Simulation summary

Within r2SCAN ΔSCF on r2SCAN+rVV10 geometries, an N atom (in C6H18MoN3; bonded to 2 C and Mo; one of 3 alike) of reacted Mo(NMe2)4 (split into C6H18MoN3 (on O) and C2H6N (on Si)) on dried a-SiO2 with strained, exposed Si atoms and 1.4 free OH groups per nm² (coverage 0.69 per nm²) (remark: not checked against measurements; one small patch, and a learned potential made the glass; the surface is metastable, as it has a lower form; other products may be lower) is found to have a core-level N 1s binding-energy shift (relative to N bonded to 2 C and Mo in gaseous Mo(NMe2)4) of 0.19 eV, an initial-state part of the N 1s shift (relative to N bonded to 2 C and Mo in gaseous Mo(NMe2)4) of 0.96 eV and a final-state (screening) part of the N 1s shift (relative to N bonded to 2 C and Mo in gaseous Mo(NMe2)4) of -0.77 eV.